Simulation summary

Crystal & Case & Theory & Remark & Initial-state O 1s binding-energy shift (relative to its element's mean in the defect-free film) [eV] & Initial-state O 1s binding-energy shift (relative to the same atom without the defect) [eV] \\
\hline
non-crystalline In-Zn oxide of metal composition In:Zn = 1:5 & O atom (bonded to 4 Zn; 3.52 Å from the defect) at an O vacancy with one H 2.7 Å away (charge -1; as H on metal; the missing O was bonded to 4 Zn; the metals nearest to the vacant site are Zn at 1.6 Å, Zn at 1.7 Å, Zn at 1.7 Å, Zn at 2.8 Å and Zn at 3.1 Å) & r²SCAN & not checked against measurements; a learned potential made the glass; metals trap two of the electrons, and in HSE06 such forms are almost never as stable as charge +1; without the cell's charged background, about 0.2 eV higher per unit of positive charge; with the core hole its sign may differ & 0.11 & 0.16 \\